According to PBEsol, Mg2RhAu3Zn10 in Cm has a near-Fermi-level density of states (DOS, window half-width ≈ 0.4 eV) of 0.314 states/eV per atom.
At the r2SCAN level, Pb3ZrTiRuO9 in Amm2 (biaxially strained by -1.2% in the (100) plane) shows a near-Fermi-level density of states (DOS, window half-width ≈ 0.4 eV) of 0.121 states/eV per atom, a spin polarization P close to the Fermi level of -92.61 %, a largest atomic spin magnetic moment of 1.208 μ_B, a strain energy of 3.197 meV/atom and an average in-plane stress (tensile positive) of -3.357 GPa.
At the PBEsol level, Ru3Pd3Al5Ge in Cmm2 shows a near-Fermi-level density of states (DOS, window half-width ≈ 0.4 eV) of 0.258 states/eV per atom.
According to r2SCAN, Ru6Al4SiGe in C2/m (+1% axial strain in the [100] direction) has a near-Fermi-level density of states (DOS, window half-width ≈ 0.4 eV) of 0.544 states/eV per atom, a strain energy of 1.290 meV/atom and a tension-positive uniaxial stress of 3.182 GPa.